{"formula": "BaScB12", "sg": "Fm-3m", "xc": "r²SCAN", "mean interband ε2 from 800 to 2500 nm": 7.0}